At the PBEsol level, Sn_Al (next to 2 P and 2 Sb) in Al3PSb2 [Cm] (1 out of 15) (remark: doubtful) shows a total spin moment m_s of the cell of 0.250 Bohr magnetons and a highest spin magnetic moment among all atomic sites of 0.026 Bohr magnetons. According to PBEsol, a slab model of the (001) surface of NiGe (nickel monogermanide) (about 9 Å thick, with aluminum in place of the outermost germanium) has an average nearest-neighbor distance of 2.319 Å, a vertical height h between the lowest and highest atoms of 7.061 Å and a distance from a substituted site to the nearest host atom in the film of 2.313 Å. According to r²SCAN, V_S^× in a sheet of TaS2 (tantalum disulphide) (36 atoms per supercell) has a vertical height h between the lowest and highest atoms of 3.350 Å, a mean outward displacement of first-shell atoms from the defect site of 0.457 Å and a largest host-atom relaxation distance of 0.474 Å. At the PBE level, Al8TaNb2Ti [Cm] (remark: doubtful: it includes the strain energy of another functional's geometry) shows an energy relative to the composition-weighted average of Ti3TaAl8 and Nb3TaAl8 in their Cm forms of -1.996 meV/atom. At the PBE level, the (0001) surface of hcp Cu [P63/mmc] (12.6 Å film) shows a near-Fermi-level density of states (DOS, window half-width ≈ 0.2 eV) of 0.350 states/eV per atom. According to PBE, a free-standing 2D crystal of GaS (gallium monosulfide) has a CBM depth below vacuum of 3.79 eV. According to PBE, V_Ge^× in GeSi2 [C2/m] (supercell of 36 atoms, under germanium-rich conditions) has a formation energy of 3.30 eV. At the PBEsol level, ordered Nb0.5Ta0.5C(1 1 0) surface [P4/mmm] (4.4-Å-thick slab) shows an average nearest-neighbor distance of 2.130 Å, a distance between the top and bottom atomic planes of the slab of 2.260 Å and a minimum nearest-neighbour distance of 2.117 Å. At the PBE+D3(BJ) level, Pb_In in ordered In0.5Ga0.5Se [R3m] (1 out of 7) shows an a-axis lattice constant of 3.916 Å, a c-axis lattice parameter of 24.44 Å, a doped-site bond distance d_avg, averaged over the 4 nearest neighbours of 2.800 Å and an atomic volume change ΔΩ/Ω_0 of 1.443 %. According to PBEsol, Sr2TiNbO6 [Fm-3m] has an enthalpy of formation of -3.13 eV per atom. At the optB88-vdW level, a free-standing 2D crystal of HfTe2 (hafnium(IV) telluride) [P-3m1] (thickness of 4 layers) shows a WF of 4.99 eV. According to PBEsol, RhPt2(0001) surface [P-3m1] (20.4-Å-thick slab) has a near-Fermi-level density of states (DOS, window half-width ≈ 0.2 eV) of 1.935 states/eV per atom. At the PBEsol level, a free-standing 2D crystal of Sc2Sb2SeS2Te3 (remark: doubtful) shows an ionization potential (IP) of 5.47 eV. According to HSE06@PBE, In2PBr(1 0 0) surface [Pmn21] (6.2-Å-thick slab) has an ionization potential (IP) of 4.93 eV. At the r2SCAN+rVV10 level, Cl_S (next to 3 Re) in ReSnS4 [P-6m2] (1 out of 16) shows a near-Fermi-level density of states (DOS, window half-width ≈ 0.4 eV) of 0.416 states/eV per atom. According to PBEsol, Bi_Na^× in Bi3Na [P63/mmc] (24 atoms per supercell) has a near-Fermi-level density of states (DOS, window half-width ≈ 0.4 eV) of 0.502 states/eV per atom. At the r²SCAN level, FeB-type titanium monosilicide(1 0 0) surface (9.7-Å-thick slab) shows a surface energy of 2.47 J/m^2. According to PBEsol, a slab model of the (11-20) surface of ordered In0.5Ga0.5N (~8 Å thick, indexed on the ordered crystal's axes, outermost In replaced by Al) has a calculated direct band gap of 1.017 eV. According to rev-vdW-DF2, SnGe3Se4 [Pm-3m] (remark: doubtful: the cell and its end members may not have kept one structure) has an energy relative to the composition-weighted average of SnSe and GeSe in their Fm-3m forms of 24.27 meV/atom. At the PBE level, Zr2Hf2Ba4S11O [I4/mmm] shows a mass density of 4.892 g/cc, an average nearest-neighbor distance of 2.588 Å, an a-axis lattice constant of 10.08 Å, a c-axis lattice parameter of 9.736 Å, an O–neighbour distance averaged over the 2 closest atoms of 2.011 Å and a S–neighbour distance averaged over the 2 closest atoms of 2.542 Å. According to PBEsol, CoNiGeSi [Pmm2] has a near-Fermi-level density of states (DOS, window half-width ≈ 0.4 eV) of 0.537 states/eV per atom. At the HSE06@PBE level, a free-standing 2D crystal of ZnSnTe2 [R3m] (thickness of 2 layers) (remark: doubtful) shows an ionization potential (IP) of 5.93 eV. At the WC level, Pb_Se^× (site 2 of 3) in ordered PbSe0.5Te0.5 [P1] (24-atom host supercell, chemical potentials taken from the elemental phases) (remark: doubtful: it includes the strain energy of another functional's geometry) shows a formation energy of 2.44 eV. According to revTPSS, rosiaite-type calcium metaantimonate(11-20) surface (5.3-Å-thick slab) has an ionization potential (IP) of 7.32 eV.